Computed values

With PBEsol, we obtain for K2In2I5Br (space group P1) a ΔE$_f$ of -1.08 eV per atom. Calculations on Bi6Se4S2Te3 (space group Cm) with HSE06+D3 yield a volume per atom of 30.1 A^3/atom.